Computed values

When a (100)-oriented film of Co4Pd3 (around 10 Å thick, {211} surface in the parent cubic setting, substitutional Ir on the outermost Pd sites) is calculated with DFT-LDA, the WF is 5.08 eV.
When thortveitite-type In2Si2O7 (1 1 0) (15.4-Å-thick slab) is calculated with DFT-LDA, the electron affinity is 5.10 eV.
When a neutral Cl vacancy in rock-salt CsCl (space group Fm-3m) (32-atom cell) is calculated with PBEsol0, the computed widest gap in the density of states around EF is 4.876 eV, the computed HOMO-LUMO energy gap ΔEHL is 1.298 eV, the total spin moment per cell is 1 Bohr magnetons and the maximum spin magnetic moment on a single atom is 0.010 Bohr magnetons. Experiment gives undoped CsCl (Pm-3m) a band gap of 8.3 eV.
When FeNiB (0 1 0) (space group Ima2) (7.5-Å-thick slab) is calculated with DFT-LDA, the D(E) averaged from about 0.2 eV below to about 0.2 eV above EF is 0.859 states/eV per atom, the spin polarization near EF is -50.61 % and the maximum spin magnetic moment on a single atom is 2.702 Bohr magnetons.
When wurtzite ZnTe (10-10) (3.7-Å-thick slab) is calculated with GGA-PBEsol, the ionisation energy is 5.38 eV. As measured, ZnTe (phase not stated) has an ionisation energy of 5.76 eV (photothreshold).
We ran HSE06@PBE on C substituting for N (site 2 of 4) in Si2GeN4 (space group P21/m) (1 in 16) and found that its computed widest gap in the density of states around EF is 2.650 eV, its computed HOMO-LUMO energy gap ΔEHL is 1.984 eV, its total spin moment per cell is 1 Bohr magnetons and its maximum spin magnetic moment on a single atom is 0.233 Bohr magnetons.
We ran GGA-PBEsol on the (010) surface of Co2P (space group Pnma) (3.5 Å film) and found that its D(E) averaged from about 0.2 eV below to about 0.2 eV above EF is 1.754 states/eV per atom.
We ran GGA-PBE on CuPt-ordered In2PAs (11-20) (6.3-Å-thick slab) (remark: doubtful: it includes the strain energy of another functional's geometry) and found that its surface energy γ is 0.54 J m⁻².